Simulation summary

LDA gives the (110) surface plane of monoclinic Pb₃Se₂Te (P2/m, no. 10) (film 7.6 angstroms in thickness) a calculated band gap of 0.7 eV. HISS predicts that the (001) surface plane of tetragonal vanadium(III) oxyfluoride (P4₁2₁2, no. 92) (film 12.1 angstroms in thickness) has a calculated band gap of 3.6 eV. HISS gives the (010) surface plane of orthorhombic TiIr₅ (Cmmm, no. 65) (film 11.6 angstroms in thickness) a calculated band gap of 0.0 eV. LDA predicts that the (100) surface of Sc5SbSe5 (C2/m) (17.3 Å film) has a calculated band gap of 0.0 eV. r2SCAN+D3(BJ)-ATM gives the (101̄0) surface plane of hexagonal CaCu₂Al (P6₃/mmc, no. 194) (film 10.9 angstroms in thickness) a calculated band gap of 0.0 eV. r2SCAN predicts that the (100) surface plane of tetragonal Cs₂MgCl₄ (I4/mmm, no. 139) (film 12.6 angstroms in thickness) has a calculated band gap of 4.8 eV. BLYP predicts that the (110) surface plane of tetragonal RuIr₂NiAl₄ (P4mm, no. 99) (film 6.3 angstroms in thickness) has a calculated band gap of 0.0 eV. r2SCAN+rVV10 gives the (001) surface plane of tetragonal Ba₂NiO₄ (I4/mmm, no. 139) (film 12.9 angstroms in thickness) a calculated band gap of 0.0 eV.